Computed values

| Crystal | Case | Functional | Remark | Transition level above valence band of amorphous InGaZnO4 (+4/+3) [eV] | Transition level above valence band of amorphous InGaZnO4 (+3/+2) [eV] |
|---|---|---|---|---|---|
| carbon substituting for oxygen near the interface of amorphous SiO2 on amorphous InGaZnO4, model 2 | 1.7 Å into the a-SiO2 from interface 1 | TASK | one site in one model; a metastable level in HSE06; includes a wider rearrangement of the stack; an unsure charge correction; the same calculation in HSE06 missed its lab check | 1.36 | 0.78 |